formula	system	method	remark	decadic logarithm of the forward rate constant in 1/s, corrected for zero-point energy, at 125 °C	decadic logarithm of the forward rate constant in 1/s, corrected for zero-point energy, at 400 °C	base-10 logarithm of the reverse rate constant (s⁻¹) including zero-point energy at 125 °C	base-10 logarithm of the reverse rate constant (s⁻¹) including zero-point energy at 400 °C
Al2SiO5/GaN(0001) interface with a nearby oxygen vacancy	1.1 Å into the amorphous Al2SiO5 from interface 2, the N face, (000-1), of GaN against Al2SiO5, total charge 0, reaction: among the atoms of the O vacancy + H2, a step that breaks Al-Si and H-H and forms Al-H, Al-H, Al-H, O-Si and Si-H	HSE06 + transition-state theory with a kT/h prefactor	one path at one site in one model; a more direct path may be much lower; not checked against measurements	-11.8	-1.5	-13.4	-2.4